Calculated properties

| Formula | System | Method | Remark | XPS chemical shift of Co 2p3/2 from the substrate component [eV] | Co 2p3/2 BE shift from the substrate line (initial-state part only) [eV] | Relaxation contribution to the Co 2p3/2 chemical shift with respect to the substrate peak [eV] |
|---|---|---|---|---|---|---|
| bare Co(0001) | surface Co atom (bonded to H and 9 Co; level with the adsorbate-free surface's top heavy atom; one of 2 alike) beside the adsorbed product of the step GeH4 → GeH3* + H*, coverage 1.19 per nm² | r2SCAN ΔSCF on r2SCAN+rVV10 geometries | its lab check passed, but had no case like this; the product may have lower forms; about the mean of a spin-split line | -0.07 | -0.09 | 0.02 |
| CoSi₂(111) (bare, Si-Co-Si termination) | surface Co atom (bonded to 7 Si, and to Br of the adsorbate; 0.5 Å below the adsorbate-free surface's top heavy atom; one of 2 alike) beside intact adsorbed TiBr4, coverage 0.91 per nm² | r2SCAN ΔSCF on r2SCAN+rVV10 geometries | its lab check passed, but had no case like this; partly dissociated, with a bond stretched by over 18%; at best metastable, as a reacted form is lower | -0.32 | -0.13 | -0.19 |